First-principles data

At the HSE06 level, cubic AlGaPdNi (#216) shows a theoretical band gap of 0.0 eV.
According to PBEsol, trigonal Ru<sub>3</sub>Si<sub>2</sub> (#164) has a theoretical band gap of 0.0 eV.